DFT results

formula & symmetry & method & mean Bader charge (Mg) [e] & mean Bader charge (In) [e] & mean Bader charge (Bi) [e] \\
\hline
Bi$_{2}$InMg$_{2}$ & #11 & r²SCAN+rVV10 & 1.50 & 0.10 & -1.55 \\